{"compound": "CaIrO3-type MgGeO3(110)", "system": "10.8 Å thick film", "method": "r2SCAN+rVV10", "remark": "doubtful: it includes the strain energy of another functional's geometry", "surface energy per unit area [J/m²]": 2.11}
{"compound": "intermetallic MgNb2Ir2(100)", "space_group": "#127", "system": "3.8 Å thick film", "method": "DFT (r2SCAN)", "mean NN distance [angstrom]": 2.595, "slab thickness d between the centres of the outermost atoms [angstrom]": 2.354, "minimum atomic pair distance r_min [angstrom]": 2.535}